PBEsol predicts that MgCu2-type SrPt2 has a D(E) averaged from about 0.2 eV below to about 0.2 eV above EF of 0.694 states/eV per atom.

LDA+SOC predicts that Sn5C7Si4 in #156 has a D(E) averaged from about 0.4 eV below to about 0.4 eV above EF of 0.278 states/eV per atom.